AuK2AsS4 (space group P2_1/m) by r²SCAN+rVV10 → volume 26.2 Å³ per atom
Cu4YP3 (space group P4/nmm) by r2SCAN meta-GGA → plasma frequency 2.95 eV, rms Fermi velocity 5.88 ×10⁵ m/s, resistivity times mean free path 34.6 ×10⁻¹⁶ Ω m², lowest plasma frequency 2.66 eV, highest plasma frequency 3.08 eV, resistivity times mean free path along best axis 32.6 ×10⁻¹⁶ Ω m²